Relaxed structures from a DFT study of the ligand transfer Cl* + H(Me2amd) → Me2amd* + HCl (Me2amd = N,N'-dimethylacetamidinate), which hands Me2amd to a top Ga atom (originally bonded to 3 N and 2 Cl) on GaN(0001), with three Cl for every four top Ga atoms

They can include metastable forms and reference structures, such as a clean host or a free molecule. Learned potentials proposed many of the starting structures, and made any amorphous part.

A slab (C4Cl9Ga48H19N50), relaxed in r2SCAN+rVV10 with the first 57 atoms held:
130
Lattice="11.0056 0 0 -5.5028 9.5311 0 0 0 30" pbc="T T F"
H 1.829 0.009 6
H -0.906 1.589 6
H 1.829 3.167 6
H 7.332 3.187 6
H 4.597 4.766 6
H 7.332 6.345 6
H 1.829 6.364 6
H -0.906 7.943 6
H 1.829 9.522 6
N 7.339 0.003 7.02
N 4.586 1.589 6.954
N 10.085 1.589 7.02
N 1.836 3.18 7.02
N 7.339 3.174 7.02
N -0.917 4.766 6.954
N 4.582 4.766 7.02
N -3.667 6.357 7.02
N 1.836 6.351 7.02
N -0.921 7.943 7.02
N 4.586 7.943 6.954
N -3.667 9.528 7.02
Ga 3.708 0.068 7.603
Ga 0.917 1.589 7.639
Ga 6.341 1.589 7.603
Ga 3.708 3.109 7.603
Ga -1.795 3.245 7.603
Ga 0.838 4.766 7.603
Ga 6.42 4.766 7.639
Ga -1.795 6.286 7.603
Ga 3.708 6.422 7.603
Ga 0.917 7.943 7.639
Ga 6.341 7.943 7.603
Ga 3.708 9.463 7.603
N 3.668 0 9.56
N 9.171 0 9.56
N 0.917 1.589 9.56
N 6.42 1.589 9.56
N -1.834 3.177 9.56
N 3.668 3.177 9.56
N 0.917 4.766 9.56
N 6.42 4.766 9.56
N -1.834 6.354 9.56
N 3.668 6.354 9.56
N -4.586 7.943 9.56
N 0.917 7.943 9.56
Ga 1.834 0 10.198
Ga 7.337 0 10.198
Ga -0.917 1.589 10.198
Ga 4.586 1.589 10.198
Ga 1.834 3.177 10.198
Ga 7.337 3.177 10.198
Ga -0.917 4.766 10.198
Ga 4.586 4.766 10.198
Ga -3.669 6.354 10.198
Ga 1.834 6.354 10.198
Ga -0.917 7.943 10.198
Ga 4.586 7.943 10.198
N 1.843 0.001 12.144
N 7.311 0.016 12.129
N 4.576 1.579 12.143
N 10.085 1.581 12.146
N 1.829 3.183 12.145
N 7.365 3.199 12.148
N 4.591 4.731 12.148
N -0.904 4.763 12.144
N 1.862 6.366 12.129
N 7.304 6.367 12.147
N -0.918 7.912 12.127
N 4.582 7.956 12.144
Ga 9.137 0.001 12.78
Ga 0.917 1.588 12.782
Ga 6.412 1.627 12.771
Ga 3.654 3.149 12.82
Ga -1.803 3.179 12.82
Ga 0.935 4.794 12.781
Ga 6.421 4.766 12.816
Ga -1.864 6.33 12.77
Ga 3.705 6.342 12.773
Ga 0.917 7.941 12.752
Ga 6.403 7.969 12.819
Ga -1.817 9.502 12.778
N 9.064 0.013 14.725
N 0.917 1.587 14.709
N 6.397 1.678 14.699
N 0.981 4.849 14.726
N -1.9 6.295 14.697
N 3.756 6.331 14.703
N 0.918 7.939 14.68
N -1.791 9.432 14.721
N 3.631 3.101 14.793
N -1.749 3.184 14.795
N 6.422 4.766 14.767
N 6.374 8.014 14.791
Ga 7.223 0.041 15.332
Ga 1.925 6.428 15.336
Ga -0.896 7.827 15.334
Ga 1.871 0.042 15.397
Ga 4.573 1.496 15.444
Ga 10.109 1.537 15.396
Ga 1.781 3.183 15.397
Ga 7.384 3.206 15.403
Ga 4.589 4.709 15.405
Ga -0.834 4.807 15.439
Ga 7.288 6.382 15.406
Ga 4.515 7.999 15.439
Cl 5.974 0.332 17.239
Cl -0.545 6.568 17.245
Cl 10.429 0.33 17.307
Cl 2.748 0.9 17.308
Cl 0.603 3.489 17.316
Cl 2.81 7.338 17.26
Cl 7.834 3.223 17.535
Cl 4.413 4.299 17.532
Cl 7.04 6.741 17.534
H 7.91 0.287 19.489
H 3.761 2.237 19.683
H 0.958 8.043 19.666
H 6.309 3.052 20.157
H 8.158 1.845 20.296
C 7.641 0.888 20.361
N 5.298 0.09 20.509
C 6.149 1.048 20.453
N 5.702 2.34 20.523
H -0.528 7.57 20.494
C 0.308 8.27 20.525
C 4.286 2.621 20.565
H 4.144 3.699 20.63
H 8.013 0.356 21.24
H 3.843 2.141 21.438
H 0.888 8.048 21.431

A slab (C4Cl9Ga48H19N50), relaxed in r2SCAN+rVV10 with the first 57 atoms held:
130
Lattice="11.0056 0 0 -5.5028 9.5311 0 0 0 30" pbc="T T F"
H 1.829 0.009 6
H -0.906 1.589 6
H 1.829 3.167 6
H 7.332 3.187 6
H 4.597 4.766 6
H 7.332 6.345 6
H 1.829 6.364 6
H -0.906 7.943 6
H 1.829 9.522 6
N 7.339 0.003 7.02
N 4.586 1.589 6.954
N 10.085 1.589 7.02
N 1.836 3.18 7.02
N 7.339 3.174 7.02
N -0.917 4.766 6.954
N 4.582 4.766 7.02
N -3.667 6.357 7.02
N 1.836 6.351 7.02
N -0.921 7.943 7.02
N 4.586 7.943 6.954
N -3.667 9.528 7.02
Ga 3.708 0.068 7.603
Ga 0.917 1.589 7.639
Ga 6.341 1.589 7.603
Ga 3.708 3.109 7.603
Ga -1.795 3.245 7.603
Ga 0.838 4.766 7.603
Ga 6.42 4.766 7.639
Ga -1.795 6.286 7.603
Ga 3.708 6.422 7.603
Ga 0.917 7.943 7.639
Ga 6.341 7.943 7.603
Ga 3.708 9.463 7.603
N 3.668 0 9.56
N 9.171 0 9.56
N 0.917 1.589 9.56
N 6.42 1.589 9.56
N -1.834 3.177 9.56
N 3.668 3.177 9.56
N 0.917 4.766 9.56
N 6.42 4.766 9.56
N -1.834 6.354 9.56
N 3.668 6.354 9.56
N -4.586 7.943 9.56
N 0.917 7.943 9.56
Ga 1.834 0 10.198
Ga 7.337 0 10.198
Ga -0.917 1.589 10.198
Ga 4.586 1.589 10.198
Ga 1.834 3.177 10.198
Ga 7.337 3.177 10.198
Ga -0.917 4.766 10.198
Ga 4.586 4.766 10.198
Ga -3.669 6.354 10.198
Ga 1.834 6.354 10.198
Ga -0.917 7.943 10.198
Ga 4.586 7.943 10.198
N 1.843 0.001 12.145
N 7.312 0.016 12.129
N 4.577 1.578 12.143
N 10.085 1.58 12.145
N 1.828 3.184 12.144
N 7.364 3.199 12.147
N 4.591 4.731 12.147
N -0.905 4.763 12.144
N 1.861 6.367 12.129
N 7.304 6.366 12.146
N -0.919 7.913 12.129
N 4.582 7.956 12.143
Ga 9.137 0 12.78
Ga 0.917 1.588 12.781
Ga 6.413 1.626 12.773
Ga 3.654 3.149 12.816
Ga -1.804 3.178 12.819
Ga 0.934 4.794 12.78
Ga 6.42 4.765 12.817
Ga -1.864 6.33 12.772
Ga 3.705 6.342 12.772
Ga 0.917 7.942 12.754
Ga 6.403 7.968 12.818
Ga -1.817 9.502 12.78
N 9.065 0.013 14.726
N 0.916 1.587 14.708
N 6.399 1.675 14.702
N 0.98 4.85 14.727
N -1.899 6.294 14.7
N 3.754 6.332 14.699
N 0.917 7.941 14.684
N -1.791 9.434 14.726
N 3.629 3.1 14.785
N -1.751 3.181 14.792
N 6.421 4.766 14.765
N 6.374 8.012 14.788
Ga 7.225 0.04 15.337
Ga 1.926 6.429 15.336
Ga -0.896 7.826 15.336
Ga 1.869 0.04 15.394
Ga 4.576 1.502 15.435
Ga 10.108 1.537 15.397
Ga 1.782 3.184 15.391
Ga 7.383 3.208 15.413
Ga 4.587 4.709 15.408
Ga -0.838 4.802 15.433
Ga 7.286 6.38 15.408
Ga 4.515 7.997 15.436
Cl 5.981 0.347 17.255
Cl 10.431 0.328 17.306
Cl 2.739 0.911 17.309
Cl 0.586 3.486 17.305
Cl -0.544 6.582 17.253
Cl 2.809 7.344 17.257
Cl 7.824 3.24 17.539
Cl 4.4 4.314 17.525
Cl 7.037 6.75 17.533
H 1.737 5.577 19.491
H 4.634 2.129 19.604
H 4.785 6.389 19.82
H 1.961 2.437 20.025
H 0.821 4.279 20.274
H 3.62 0.873 20.373
C 3.96 1.906 20.439
C 1.69 4.929 20.369
N 2.805 2.776 20.452
C 2.967 4.138 20.51
N 4.143 4.608 20.692
C 4.34 6.034 20.758
H 3.436 6.628 20.941
H 1.538 5.569 21.239
H 4.532 2.039 21.357
H 5.058 6.265 21.549

A slab (C4Cl9Ga48H19N50), relaxed in r2SCAN+rVV10 with the first 57 atoms held:
130
Lattice="11.0056 0 0 -5.5028 9.5311 0 0 0 30" pbc="T T F"
H 1.829 0.009 6
H -0.906 1.589 6
H 1.829 3.167 6
H 7.332 3.187 6
H 4.597 4.766 6
H 7.332 6.345 6
H 1.829 6.364 6
H -0.906 7.943 6
H 1.829 9.522 6
N 7.339 0.003 7.02
N 4.586 1.589 6.954
N 10.085 1.589 7.02
N 1.836 3.18 7.02
N 7.339 3.174 7.02
N -0.917 4.766 6.954
N 4.582 4.766 7.02
N -3.667 6.357 7.02
N 1.836 6.351 7.02
N -0.921 7.943 7.02
N 4.586 7.943 6.954
N -3.667 9.528 7.02
Ga 3.708 0.068 7.603
Ga 0.917 1.589 7.639
Ga 6.341 1.589 7.603
Ga 3.708 3.109 7.603
Ga -1.795 3.245 7.603
Ga 0.838 4.766 7.603
Ga 6.42 4.766 7.639
Ga -1.795 6.286 7.603
Ga 3.708 6.422 7.603
Ga 0.917 7.943 7.639
Ga 6.341 7.943 7.603
Ga 3.708 9.463 7.603
N 3.668 0 9.56
N 9.171 0 9.56
N 0.917 1.589 9.56
N 6.42 1.589 9.56
N -1.834 3.177 9.56
N 3.668 3.177 9.56
N 0.917 4.766 9.56
N 6.42 4.766 9.56
N -1.834 6.354 9.56
N 3.668 6.354 9.56
N -4.586 7.943 9.56
N 0.917 7.943 9.56
Ga 1.834 0 10.198
Ga 7.337 0 10.198
Ga -0.917 1.589 10.198
Ga 4.586 1.589 10.198
Ga 1.834 3.177 10.198
Ga 7.337 3.177 10.198
Ga -0.917 4.766 10.198
Ga 4.586 4.766 10.198
Ga -3.669 6.354 10.198
Ga 1.834 6.354 10.198
Ga -0.917 7.943 10.198
Ga 4.586 7.943 10.198
N 1.843 0.001 12.145
N 7.312 0.017 12.129
N 4.577 1.579 12.142
N 10.085 1.581 12.146
N 1.829 3.183 12.144
N 7.365 3.198 12.148
N 4.592 4.73 12.147
N -0.905 4.763 12.144
N 1.861 6.366 12.127
N 7.303 6.367 12.147
N -0.918 7.913 12.127
N 4.581 7.956 12.144
Ga 9.137 0.001 12.782
Ga 0.917 1.589 12.782
Ga 6.411 1.627 12.776
Ga 3.654 3.148 12.818
Ga -1.803 3.179 12.821
Ga 0.934 4.793 12.78
Ga 6.422 4.765 12.816
Ga -1.864 6.332 12.769
Ga 3.704 6.341 12.768
Ga 0.918 7.942 12.754
Ga 6.402 7.969 12.819
Ga -1.816 9.502 12.778
N 9.065 0.013 14.729
N 0.917 1.589 14.708
N 6.396 1.678 14.705
N 0.979 4.848 14.725
N -1.901 6.299 14.697
N 3.753 6.328 14.695
N 0.92 7.939 14.681
N -1.789 9.433 14.721
N 3.631 3.1 14.787
N -1.748 3.184 14.797
N 6.423 4.766 14.767
N 6.372 8.014 14.793
Ga 7.223 0.041 15.345
Ga 1.925 6.427 15.334
Ga -0.893 7.829 15.332
Ga 1.872 0.044 15.392
Ga 10.109 1.536 15.397
Ga 1.783 3.185 15.397
Ga 7.384 3.206 15.411
Ga 4.587 4.708 15.396
Ga -0.837 4.81 15.431
Ga 7.286 6.382 15.406
Ga 4.51 7.994 15.435
Ga 4.573 1.497 15.452
Cl -0.534 6.558 17.241
Cl 6 0.318 17.254
Cl 10.44 0.359 17.316
Cl 2.769 0.91 17.297
Cl 0.65 3.496 17.332
Cl 2.836 7.342 17.252
Cl 7.844 3.237 17.539
Cl 4.42 4.292 17.519
Cl 7.042 6.745 17.537
H -1.986 8.116 19.397
H 2.863 2.984 19.862
H 6.274 1.777 19.978
N 5.419 2.305 20.083
N 4.528 0.222 20.173
H 6.424 4.109 20.207
C 4.334 1.482 20.296
C -2.04 8.791 20.257
H -3.059 9.196 20.284
H 4.693 4.24 20.441
H 2.198 1.525 20.606
C 3.048 2.201 20.601
C 5.562 3.623 20.663
H -1.904 8.168 21.147
H 3.105 2.683 21.579
H 5.705 3.606 21.752

A slab (C4Cl8Ga48H18N50), relaxed in r2SCAN+rVV10 with the first 57 atoms held:
128
Lattice="11.0056 0 0 -5.5028 9.5311 0 0 0 30" pbc="T T F"
H 1.829 0.009 6
H -0.906 1.589 6
H 1.829 3.167 6
H 7.332 3.187 6
H 4.597 4.766 6
H 7.332 6.345 6
H 1.829 6.364 6
H -0.906 7.943 6
H 1.829 9.522 6
N 7.339 0.003 7.02
N 4.586 1.589 6.954
N 10.085 1.589 7.02
N 1.836 3.18 7.02
N 7.339 3.174 7.02
N -0.917 4.766 6.954
N 4.582 4.766 7.02
N -3.667 6.357 7.02
N 1.836 6.351 7.02
N -0.921 7.943 7.02
N 4.586 7.943 6.954
N -3.667 9.528 7.02
Ga 3.708 0.068 7.603
Ga 0.917 1.589 7.639
Ga 6.341 1.589 7.603
Ga 3.708 3.109 7.603
Ga -1.795 3.245 7.603
Ga 0.838 4.766 7.603
Ga 6.42 4.766 7.639
Ga -1.795 6.286 7.603
Ga 3.708 6.422 7.603
Ga 0.917 7.943 7.639
Ga 6.341 7.943 7.603
Ga 3.708 9.463 7.603
N 3.668 0 9.56
N 9.171 0 9.56
N 0.917 1.589 9.56
N 6.42 1.589 9.56
N -1.834 3.177 9.56
N 3.668 3.177 9.56
N 0.917 4.766 9.56
N 6.42 4.766 9.56
N -1.834 6.354 9.56
N 3.668 6.354 9.56
N -4.586 7.943 9.56
N 0.917 7.943 9.56
Ga 1.834 0 10.198
Ga 7.337 0 10.198
Ga -0.917 1.589 10.198
Ga 4.586 1.589 10.198
Ga 1.834 3.177 10.198
Ga 7.337 3.177 10.198
Ga -0.917 4.766 10.198
Ga 4.586 4.766 10.198
Ga -3.669 6.354 10.198
Ga 1.834 6.354 10.198
Ga -0.917 7.943 10.198
Ga 4.586 7.943 10.198
N 1.824 0.001 12.149
N -0.903 1.591 12.122
N 4.572 1.588 12.143
N 1.834 3.172 12.141
N 7.323 3.169 12.143
N -0.904 4.788 12.132
N 4.601 4.768 12.144
N 7.339 6.348 12.145
N 4.588 7.925 12.126
N 1.82 9.53 12.147
N 1.83 6.348 12.152
N -0.911 7.957 12.15
Ga -1.825 3.195 12.71
Ga 3.68 9.52 12.713
Ga 3.654 0.005 12.814
Ga 0.922 1.594 12.809
Ga 6.389 1.586 12.785
Ga 3.668 3.187 12.792
Ga 0.925 4.75 12.82
Ga 6.429 4.768 12.812
Ga 3.667 6.346 12.802
Ga -1.833 6.37 12.799
Ga 0.918 7.929 12.809
Ga 6.414 7.935 12.801
N -1.809 3.206 14.622
N 3.693 9.519 14.632
N 3.678 3.197 14.713
N 3.674 6.339 14.737
N -1.82 6.388 14.732
N 6.4 7.92 14.733
N 3.633 0.016 14.757
N 0.887 1.599 14.773
N 6.373 1.575 14.78
N 0.933 4.726 14.772
N 6.466 4.733 14.781
N 0.946 7.946 14.783
Ga 7.396 0.01 15.241
Ga 10.036 1.596 15.237
Ga 7.406 3.135 15.28
Ga 4.509 1.609 15.441
Ga -0.912 4.789 15.358
Ga 4.605 4.763 15.404
Ga 1.855 6.323 15.445
Ga -3.646 6.362 15.448
Ga 4.581 7.927 15.393
Ga -0.921 7.968 15.422
Ga -3.71 9.509 15.421
Ga 1.888 3.152 15.464
Cl 8.456 1.704 17.082
N 4.336 1.848 17.34
N 2.191 2.809 17.337
Cl 1.451 0.006 17.543
Cl -1.39 4.639 17.451
Cl 3.983 8.233 17.451
H 6.166 0.897 17.607
H 0.128 2.69 17.589
Cl 4.704 4.829 17.554
Cl 1.652 6.074 17.568
Cl 7.231 6.503 17.573
Cl -0.82 8.178 17.556
C 3.302 2.414 17.955
C 5.504 1.552 18.159
C 1.007 2.902 18.19
H 6.043 2.467 18.427
H 0.882 3.897 18.61
H 1.019 2.15 18.973
H 5.24 1.002 19.061
C 3.366 2.574 19.448
H 4.366 2.865 19.756
H 2.676 3.339 19.785
H 3.119 1.628 19.94
